First-principles data

tetragonal rutile tin dioxide, substitutional Be impurity at the Sn site, q = -2, Be displaced from the lattice site after relaxation by HSE → beryllium–oxygen separation for the 6th closest O in the combined coordination environment of Be and its unrelaxed site 2.68 Å, radial force constant for the 6th shortest Be–O contact (counting O atoms neighbouring Be or its unrelaxed site) -1.6 eV/Å²
amorphous In-Ga oxide (In:Ga = 1:5), O atom (bonded to 3 Ga; 2.76 Å from the defect) at an O vacancy with two H 4.2 and 7.2 Å away (charge +2; as one H on metal and a hydroxyl; the missing O was bonded to 3 Ga; the metals nearest to the vacant site are Ga at 1.9 Å, Ga at 2.2 Å, Ga at 2.3 Å, Ga at 3.0 Å and Ga at 3.0 Å) by HSE06 on r2SCAN geometries (remark: such values missed their lab check; a learned potential made the glass) → ¹⁷O quadrupolar coupling constant C_Q 5.99 MHz
a single Ni adatom on Co(0001) under 1.5% of biaxial compression by transition-state theory on RPBE (remark: not checked against measurements) → adatom hop rate per path along the easy diffusion direction at 25 °C 1.6e+10 s⁻¹, adatom hop rate per path along the easy diffusion direction at 100 °C 4.3e+10 s⁻¹
AlOs (Pm-3m), vacancy-assisted In migration, substitutional on the Al site, paired with V_Al by r²SCAN → Bader charge on In at the saddle point 0.69 e, local magnetic moment on In in the transition state 0 μB, saddle-point relaxation volume 8.3 Å3, d$_{min}$(In-Os) at the TS 2.65 Å, d$_{min}$(In-Al) at the TS 3.00 Å
β-Si3N4(0001) with 6.0 NH2 and 6.0 NH per nm², band of the antisymmetric Si-N stretch of N bonded to Hf and two Si (one mode per cell) at the reacting site after the step N-H* + HfCl4 → N-HfCl3* + HCl, 1.5 nm² cell by r2SCAN+rVV10 (remark: the product may have lower forms) → mean bond length ⟨r⟩ of the stretching bonds 1.704 Å, Cartesian spring constant between the bonded atoms along the internuclear axis 19.1 eV/Å², share of the assigned vibration in the band 66 %
α-cristobalite-phase SiO$_2$(101) with 4.9 surface Si-H species per nm², surface Si atom (bonded to 3 O, and to O of the adsorbate; 0.1 Å below the adsorbate-free surface's top heavy atom; one of 2 alike) beside reacted O3 (split into OH (with H from the slab, on Si) and HO2 (with H from the slab, on Si)), at a coverage of 0.61/nm² by r2SCAN ΔSCF on r2SCAN+rVV10 geometries (remark: its lab check passed, but had no case like this; other products may be lower) → Si 2p3/2 BE (vs. E$_{vac}$ of the adsorbate-free surface, one-point calibration to experiment) 108.28 eV, Si 2p3/2 binding energy shift relative to the substrate peak -0.09 eV, Si 2p3/2 XPS shift due to initial-state effects, measured from the substrate's own peak -0.16 eV, final-state term of ΔE$_B$(Si 2p3/2) relative to the substrate peak 0.07 eV
SiH$_3$Cl adsorbed on Si-terminated IrSi(011) (b < a < c) precovered with 8.9 Cl nm⁻², surface cell area 1.57 nm² by RPBE//rev-vdW-DF2 (remark: the same calculation in rev-vdW-DF2 missed its lab check on clean surfaces; an adsorbed state may be short-lived) → change in adsorption energy relative to the clean surface (positive = weaker binding) 0.07 eV
monoclinic hafnium oxide, vacancy on the O sublattice paired with a substitutional Mg impurity at the Hf site, O site with 3 Hf ligands, mean bond length 2.08 Å, net spin moment 1 μB when the charge is -1 and 0 μB when it is -2, metastable geometry at charge -2 by r²SCAN (remark: the host also self-traps holes; such energies were too low in their lab check) → E$_{em}$ for hole capture at q = -2 (vertical, if radiative) 3.37 eV